Computed values

r2SCAN+D3(BJ)-ATM run on wurtzite-stannite Cu2CdGeS4, bromine replacing sulfur (Br(S)) (site 2 of 3), 1 out of 16 finished: net spin moment of the cell = 1 μB, largest spin moment on one atom = 0.206 μB
TASK run on EuPtSi in P213, cubic, neutral europium antisite on the platinum site (Eu(Pt)), periodic cell with 24 atoms finished: density of states within about 0.4 eV of the Fermi level = 1.560 states/eV per atom, spin polarisation near the Fermi level = 84.15 %, net spin moment of the cell = 63.96 μB, largest spin moment on one atom = 6.759 μB
HSE06 run on CsNa2Bi in Fm-3m finished: theoretical band gap = 0.54 eV
PBEsol run on HfGeO4 in P21212, orthorhombic, (001) slab, 11.0 Å thick film (remark: doubtful: the cell's symmetry or starting geometry may have kept it from a lower structure) finished: surface energy = 2.88 J/m2